First-principles data

Within DFT (PBEsol), MgHgZnTe3 in No. 156 is found to have an elastic stiffness constant C13 of 28.13 GPa, an elastic stiffness constant C33 of 73.95 GPa, an elastic stiffness constant C44 of 12.22 GPa, a ν_VRH of 0.341, a polycrystalline longitudinal sound velocity of 3.250 km/s and a transverse sound velocity v_t of the polycrystalline aggregate of 1.597 km/s.
Experimentally, unstrained TaB2 (P6/mmm) has a band gap of 0 eV (metallic, no gap). AlB2-type TaB2 ([11-20] axis strained by -3.6%, remaining dimensions unchanged) was studied in DFT (PBE), where its calculated band gap E_g equals 0.0 eV.
K2Pt in No. 225 was studied in GW (G₀W₀@PBE), where its calculated smallest valence-to-conduction band gap at the same k-point equals 2.516 eV.
hcp Tc in P63/mmc was studied in PW91, where its product of resistivity and electron mean free path in the ab plane equals 5.687 10⁻¹⁶ Ω m² and its bulk resistivity × MFP, c direction equals 3.906 10⁻¹⁶ Ω m².
Ti3AlB in Pm-3m was studied in DFT (PBEsol), where its calculated band gap E_g equals 0.0 eV.
Within DFT (PBEsol), 1T-PdTe2 is found to have an elastic stiffness constant C13 of 48.34 GPa, an elastic stiffness constant C33 of 82.90 GPa, an elastic stiffness constant C44 of 32.56 GPa, a ν_VRH of 0.306, a polycrystalline longitudinal sound velocity of 3.634 km/s and a transverse sound velocity v_t of the polycrystalline aggregate of 1.920 km/s.
ordered In0.5Al0.5N in No. 156 was studied in PET-OMAD-S (machine-learned potential), where its mean atomic volume equals 13 Å^3/atom.
AgCuSn2 in No. 156 was studied in DFT (PBEsol) (remark: doubtful), where its average Fermi velocity equals 9.110 10⁵ m/s.